First-principles data

1. amorphous SiO2 with 4.1 OH per nm², surface O atom (bonded to H and Si, and to Si of the adsorbate; 0.5 Å below the adsorbate-free surface's top heavy atom) beside intact adsorbed SiH2, coverage 0.69 per nm²: PBEsol ΔSCF on r²SCAN+rVV10 geometries (remark: its lab check passed, but had no case like this; one small patch, and a learned potential made the glass; the surface is metastable, as it has a lower form; at best metastable, as a reacted form is lower) core-level O 1s binding energy (from the vacuum level of the adsorbate-free surface, calibrated to one measured line) 540.21 eV, core-level O 1s binding-energy shift (relative to the substrate's own line) 2.05 eV